ZrTiGe$_4$O$_{12}$ (C2, No. 5), neutral titanium self-interstitial (Ti$_{\mathrm{i}}$), 36-atom cell
functional: DFT (PBEsol)
remark: doubtful: two programs disagree under PBEsol
total spin magnetic moment of the cell: 2 μB

Zr$_3$MnAl$_3$Si$_2$ (P-62m, No. 189)
functional: r2SCAN meta-GGA
electronic density of states near the Fermi level (within about 0.4 eV): 0.477 states/eV per atom

Sr$_4$O$_3$F$_2$ (C2/m, No. 12), (001) surface plane, 15.3 Å film
functional: HSE06 hybrid DFT
electron affinity (EA): 0.99 eV

Pb$_5$S$_2$I$_6$ (C2/m, No. 12), sheet, 2 layers
functional: r2SCAN+rVV10
mean nearest-neighbour (NN) spacing: 2.992 Å
vertical distance between the top and bottom atoms: 13.44 Å
mean interlayer d-spacing: 6.708 Å